Calculated properties

## quartz (silicon(IV) oxide) (space group P3221), oxygen divacancy (VO–VO), spin magnetic moments of 0 and 1 μB in charge states 0 and -1, respectively, metastable in charge state 0
HISS results
remark: such values missed their lab check
0 K emission peak width (FWHM) for capture of a VBM hole by the -1 charge state: 0.60 eV

## amorphous Ga-Zn-O with Ga:Zn = 5:1, O atom (bonded to 3 Ga; to 4 Ga without the defect; 2.82 Å from the defect) at an O vacancy holding one H (charge -1; as H on metal; the missing O was bonded to 3 Ga and 1 Zn; nearest metals Ga at 1.6 Å, Ga at 1.7 Å, Ga at 2.3 Å, Zn at 2.6 Å and Ga at 3.4 Å)
r2SCAN meta-GGA results
remark: not checked against measurements; a learned potential made the glass; metals trap two of the electrons; without the cell's charged background, about 0.2 eV higher per unit of positive charge; with the core hole its sign may differ
ΔEB(O 1s, initial state) with respect to the pristine-film O average: -0.57 eV
O 1s BE shift (initial state only, same atom, defective minus pristine): -0.35 eV

## β-Si3N4 (10-10) facet functionalized with NH2 at 4.5/nm² and NH at 4.5/nm², C atom (bonded to 3 H and In; C-In 2.19 Å) of intact adsorbed InMe3, adsorbed at an areal density of 0.76/nm²
PBEsol ΔSCF on r2SCAN+rVV10 geometries results
remark: not checked against measurements
chemical shift ΔEb of the C 1s core level relative to C with 3 H and one In as bonded neighbours in an isolated In(CH3)3 molecule: -1.85 eV

## m-zirconium(IV) oxide, gallium–silicon complex (GaZr–SiZr), charge 0, spin 1/2, about C1 symmetry, nucleus: O with 1 Si at 1.66 Å and 2 Zr at 2.22 to 2.80 Å, 2.13 Å from the atom with the most spin
r2SCAN on HSE06 geometries results
remark: a lower, rearranged state exists; in a test radical the isotropic part was over 25% off the all-electron value
isotropic ¹⁷O HFCC: -87.1 MHz
¹⁷O dipolar hyperfine coupling T (A∥ = a_iso + 2T): -62.4 MHz

## reaction Cu(Me-amd)* → Cu* + Me-amd* on Al-terminated θ-CuAl2(001) precovered with 16.4 H per nm², 1.46 nm² cell, Me-amd: N,N'-dimethylacetamidinate
optB88-vdW//rev-vdW-DF2 results
remark: the same calculation in rev-vdW-DF2 missed its lab check on clean surfaces' barriers; the saddle has no imaginary mode on a rigid slab; the surface itself rearranges; the layer rearranges into a higher form than its reference, and a lower one may exist; the search may have missed a lower arrangement of the layer; may include a further rebuilding of the surface; the clean surface was searched harder than the layer
transition-state destabilisation relative to the clean surface, both energies referenced to the gas (positive = less stable): 0.19 eV

## tetragonal SrTiO3 (space group I4/mcm), Co on Ti's site, charge 0, spin 1/2, about C1 symmetry, nucleus: O with 1 Co at 1.82 Å, 1 Ti at 2.16 Å and 4 Sr at 2.67 to 2.74 Å, 1.82 Å from the atom with the most spin
PBEsol on HSE06 geometries results
remark: some of the distortion may be the host's own
isotropic ¹⁷O HFCC: -5.47 MHz
¹⁷O dipolar hyperfine coupling T (A∥ = a_iso + 2T): -19.7 MHz
eQV_zz/h at the ¹⁷O nucleus: -6.56 MHz
atomic spin population (Voronoi partitioning): 0.116 electrons

## decomposition of Co(CO)4* to Co(CO)3* + CO* on C2H5-covered Al/Co-terminated CoAl(110) at 3.3 C2H5/nm², periodic surface cell of 0.91 square nanometres
RPBE//rev-vdW-DF2 results
remark: it may split as it lands; the barrier may be too high, as the path starts above the reactants' lowest state
activation energy from the adsorbed reactant: 0.90 eV

## amorphous InGaZnO_x (In/Ga/Zn molar ratio 1/2/1), Ga atom (with a share of the trapped electrons; neighbours O at 1.89, 1.93 and 1.98 Å; nearest metal In at 2.60 Å; 2.78 Å from the defect) at interstitial H (charge -1; as a hydroxyl; nearest metals Zn at 2.3 Å, Zn at 2.4 Å, Zn at 2.6 Å, Ga at 2.8 Å and Ga at 3.5 Å)
LAK on r2SCAN geometries results
remark: such values missed their lab check; a learned potential made the glass; metals trap two of the electrons, and in HSE06 such forms are almost never as stable as charge +1; includes a lasting rearrangement of the glass
C_Q(⁷¹Ga): 22.3 MHz
electric-field-gradient (EFG) asymmetry η: 0.77

## AlSc (space group Pm-3m), boron interstitial defect (B_i), lowest-energy site, B coordinated by 2 Al and 4 Sc
r2SCAN meta-GGA results
minimum B-Al distance: 2.00 Å
minimum B-Sc distance: 2.27 Å
d(B–nearest ideal Al site): 1.69 Å

## diffusion of the pair of substitutional Sn and a vacancy on Si sites along the (211) twin boundary in C11b MoSi2
RPBE results
remark: not checked against measurements
migration energy along [1-20]: 2.04 eV
migration energy along [21-5]: 2.04 eV
excess migration barrier over bulk for the easiest direction: 1.24 eV

## zinc-blende gallium monophosphide, magnesium–silicon complex (MgGa–SiGa), charge 0, Cs symmetry, local vibrational mode: the 4th highest of 4 found about its light atoms, in a phonon gap
r2SCAN meta-GGA results
fractional contribution to the mode kinetic energy from a P neighbour 2.24 Å away from the Si of the defect: 0.13
kinetic energy distribution (KED) fraction for the Si atom in the defect: 0.11
kinetic energy fraction of the mode localized on a Mg atom near the defect: 0.10
mode kinetic energy fraction on the larger contributor of 2 nearby Ga atoms: 0.10
mode kinetic energy fraction on the smaller contributor of 2 nearby Ga atoms: 0.10
fractional contribution to the mode kinetic energy from a P neighbour 2.28 Å away from the Si of the defect: 0.04

## gaseous AlMe(OH2), name: aqua(methyl)aluminium
G0W0@ωB97X-D3(BJ)//ωB97X-D3(BJ) results
binding energy of occupied level 1 counted down from the HOMO, degenerate levels counted once: 6.9 eV

## rutile SnO2 (space group P42/mnm), Ga on Sn's site next to N on O's site, charge -1, spin 1/2, about C2v symmetry, nucleus: Sn with 6 O at 2.04 to 2.07 Å, 4.76 Å from the atom with the most spin
PBEsol on HSE06 geometries results
remark: the isotropic part lacks core polarization
isotropic ¹¹⁹Sn hyperfine coupling constant A_iso: 45.4 MHz
¹¹⁹Sn dipolar hyperfine coupling T (A∥ = a_iso + 2T): 0.72 MHz

## amorphous In-Ga-O with In:Ga = 1:2, O atom (neighbours Ga at 1.86 Å (which has 4 O), Ga at 1.87 Å (5 O), Ga at 1.91 Å (4 O); 3.06 Å from the defect) at an O vacancy (charge +2; the missing O was bonded to 2 Ga; nearest metals Ga at 1.9 Å, Ga at 2.7 Å, Ga at 2.8 Å, In at 2.8 Å and Ga at 3.1 Å)
LAK on r2SCAN geometries results
remark: such values missed their lab check; a learned potential made the glass
NQCC C_Q for ¹⁷O: 4.29 MHz
electric-field-gradient (EFG) asymmetry η: 0.34

## hafnium(IV) oxide (HfO2) (space group Pca21), potassium interstitial defect (K_i)
DD-RSH-CAM results
remark: this charge state isn't settled
shortest K–O bond length, q = -4: 2.22 Å
shortest K–O bond length, q = -5: 2.22 Å

## a-SiO2-coated a-InGaZnO4, Ga atom (bonded to 4 O at 1.80 to 1.92 Å; 4.8 Å from the defect's centre; 3.7 Å into the amorphous InGaZnO4 from the interface) at an O vacancy with added N (charge +5; 0.5 Å into the amorphous InGaZnO4 from the interface) in a stack
PBEsol ΔSCF on HSE06 geometries results
remark: atoms' shifts narrowly missed their lab check; one small model of the interface; includes a wider rearrangement of the stack; an unsure alignment; atoms move off their sites; the passivant doesn't stay bonded at the defect
XPS binding-energy shift of Ga 2p from the same atom's defect-free value: 0.54 eV
Ga 2p binding-energy shift excluding final-state screening, vs. the same atom with no defect: 0.58 eV
final-state contribution to the Ga 2p core-level shift relative to the same atom without the defect: -0.04 eV

## clean InN(0001)-2×2 with In adatoms, reaction HCl(g) → Cl* + H* (dissociative adsorption; Cl goes to the In adatom and H to the In rest atom) at an adatom and the nearest rest atom (bare In and bare In), 1.30 nm² cell
HSE06-D3(BJ)//r2SCAN+rVV10 results
remark: r2SCAN+rVV10 missed its lab check on barriers; a barrierless path may exist; its electronic state is in doubt; the path was followed in a higher electronic state; the surface has already gained unpaired spins
Ea (relative to the adsorbed state): 0.09 eV

## bare Cu(110), ordered monolayer of the phosphonic acid C10H6F17O3P (R-PO(OH)2 → RPO3H* + ½ H2, R = 1H,1H,2H,2H-perfluorodecyl)
BEEF-vdW on rev-vdW-DF2 geometries results
remark: not checked against measurements; a thicker slab binds a little more weakly; a small difference, which magnifies errors
reaction energy per additional molecule as coverage goes from 2.79 to 3.19 nm⁻² (negative if favourable): -2.8 eV
reaction energy per additional molecule as coverage goes from 3.19 to 3.72 nm⁻² (negative if favourable): -3.0 eV

## 6-cation-layer unsupported (101) slab of anatase TiO2 (space group I41/amd), 2×1 cell, bare, 2 Sc and 1 V_O per 39 Å² cell with Sc substituted for Ti, dopants in the outermost cation layer
PBEsol on r2SCAN+rVV10 geometries results
remark: the same calculation in r2SCAN+rVV10 missed its lab check
Sc segregation energy relative to the central layer of the film, negative for favorable segregation: 0.018 eV per Sc

## the reaction SiBr* + H* → HBr* + Si* on Si-terminated ZrSi2(021) (axes c < a < b)
harmonic transition-state theory on r2SCAN+rVV10//rev-vdW-DF2 results
remark: the same calculation in rev-vdW-DF2 missed its lab check on barriers; only an estimate, as no saddle converged
log10(kf/s⁻¹) at 200 °C, per site at unit coverages: -6.7
log10(kf/s⁻¹) at 300 °C, per site at unit coverages: -3.3
log10(kf/s⁻¹) at 400 °C, per site at unit coverages: -0.9
log10 kb (s⁻¹ per site, unit coverages) at 300 °C: 11.3

## the gas-phase dissociative electron attachment e⁻ + GeCl3(hfac) → GeCl2(hfac)⁻ (rearranged) + Cl, hfac: hexafluoroacetylacetonato
r2SCAN-D4//ωB97X-D3(BJ) results
remark: not checked against measurements
thermodynamic threshold energy at 0 K: -0.67 eV

## aqueous cleavage of the Ge-Si bond of Ge(OH)2-Si on an edge of a ten-atom cage cut from silicon and capped with H, as on a (100) face, with Si elsewhere (a cluster model of SiGe) by water, +3 explicit H2O, pure H2O, direct, no adduct
r2SCAN-D4/SMD//B3LYP-D4 results
remark: this method missed its lab check; rough, as its top isn't a saddle; ωB97M-V's barriers for Ge and SiGe are far above those from measured etch rates
effective activation Gibbs energy at 25 °C (maximum rise above the lowest preceding minimum, reactants included): 121.6 kJ/mol
log10 of the reaction rate per bond in 1/s from the Eyring equation for pure water at 25 °C: -8.5

## aqueous cleavage of the Si-O bond of Si-OH at a corner of the cube Si8O12, whose other corners bear H (a cluster model of SiO2) by H3PO4, associative pathway, 3 additional explicit waters, etchant concentration 1 mol/L
ωB97M-V/C-PCM//B3LYP-D4 results
remark: this method missed its lab check; a structure keeps a stray imaginary mode; the vibrations don't confirm a saddle
G_rel of the 2nd TS (3 H transfers, T = 25 °C, zero at isolated reactants): 84.3 kJ/mol

## bare Rh(111), C atom (bonded to 2 H, N and C; one of 2 alike) of intact adsorbed HNEt2, coverage 1.01 per nm²
r2SCAN+rVV10 results
min. C-H bond distance: 1.09 Å
longest C–H bond: 1.10 Å
length of the C–N bond: 1.48 Å
carbon–carbon bond length: 1.52 Å
height above the topmost non-hydrogen atom of the adsorbate-free surface: 2.9 Å